Computed values

[DFT-r2SCAN] Ba4Mo2S5O3 (C2/m, No. 12): average O nearest-neighbor distance = 2.055 Å, average S nearest-neighbor distance = 2.532 Å
[DFT-PBEsol] Cs4IrSO3 (Cm, No. 8): average O nearest-neighbor distance = 1.851 Å, average S nearest-neighbor distance = 2.546 Å
[HSE06+D3] Ca4SO3Cl4 (C2, No. 5): average O nearest-neighbor distance = 1.540 Å, average S nearest-neighbor distance = 1.658 Å
[DFT-HSE06] Li4SO3H4 (Pm): average O nearest-neighbor distance = 0.968 Å, average S nearest-neighbor distance = 1.342 Å